Simulation summary

HgCN2 [P21/c], (011) surface, ending in Hg over N, C and N / r2SCAN+rVV10 / shift of the outer Hg atoms toward the vacuum, relative to the slab midplane: -0.81 Å